Computed values

Task: estimate the SevenNet-l3i5 (machine-learned potential) result for rhombohedral Cd2Pb2SSe3 (space group No. 160).
Answer: bulk modulus 51 GPa

Task: estimate the PET-OMat-S+D3(BJ) (machine-learned potential) result for trigonal AlSiS3 (space group No. 162).
Answer: bulk modulus 41 GPa

Q: What does SevenNet-0 (machine-learned potential) give for TaNi4Al5 (space group P4/mmm)?
A: The bulk modulus is 180 GPa.

Q: What does PBEsol give for tetragonal In2CuAgS4 (space group No. 121)?
A: The bulk modulus is 70 GPa.